Computed values

In5Ni2Zr (I4/mmm), +1.5% (001) biaxial strain | r2SCAN meta-GGA | DOS within ~0.2 eV of E_F: 0.367 states/eV per atom | strain energy per atom: 4.003 meV/atom | average in-plane stress (σ_xx + σ_yy)/2 (tensile > 0): 2.215 GPa
stumpflite (PtSb) | WC | DOS within ~0.2 eV of E_F: 0.476 states/eV per atom | Fermi-surface average of v_F: 7.425 10⁵ m/s
Pd5PbP (P4/mmm) | GGA-PBEsol | DOS within ~0.2 eV of E_F: 0.403 states/eV per atom | shear modulus (VRH average): 47.18 GPa | Hill-averaged Young's modulus: 129.5 GPa | C11: 233.9 GPa | C12: 175.4 GPa | C13: 117.5 GPa
GaZnAg6 (P-6m2), at 9 gigapascals | r2SCAN meta-GGA (remark: doubtful: the k-mesh, or the interpolation on it, may be too coarse) | DOS within ~0.2 eV of E_F: 0.263 states/eV per atom
MoV8 (I4/mmm) | OFR2 | DOS within ~0.2 eV of E_F: 1.538 states/eV per atom
Ru3Co2 (I4/mmm), -1.2% uniaxial strain along [001] | DFT-LDA | DOS within ~0.2 eV of E_F: 1.284 states/eV per atom | spin polarization P close to the Fermi level: -8.95 % | max. atomic spin moment m_s: 0.988 μB | magnetocrystalline anisotropy energy E_MCA (positive favors an easy axis): -0.037 meV/atom | magnetocrystalline anisotropy energy per unit volume (positive values favor an easy axis): -0.505 MJ/m³ | orbital moment of the most magnetic element: 0.041 μB
SnCdCu2SeTe3 (Cm), -3% [100] uniaxial strain | vdW-DF3-opt1 | DOS within ~0.2 eV of E_F: 0.065 states/eV per atom
W2Si3C5 (Imm2), +3% strain along the [010] axis, no transverse cell relaxation | r2SCAN meta-GGA | DOS within ~0.2 eV of E_F: 0.358 states/eV per atom | strain energy per atom: 11.86 meV/atom | uniaxial normal stress (compression negative): 10.75 GPa
Ag3RhTiHf (P4mm) | SCAN | DOS within ~0.2 eV of E_F: 0.452 states/eV per atom | spin polarization P close to the Fermi level: 12.95 % | max. atomic spin moment m_s: 0.568 μB
LiPd2In (Fm-3m) | WC | DOS within ~0.2 eV of E_F: 0.425 states/eV per atom | Fermi-surface average of v_F: 7.330 10⁵ m/s
Pt7Pd (Fm-3m) | OFR2 | DOS within ~0.2 eV of E_F: 1.851 states/eV per atom
Rh4HfLa2Ge3 (P-4m2) | r2SCAN+rVV10 | DOS within ~0.2 eV of E_F: 0.485 states/eV per atom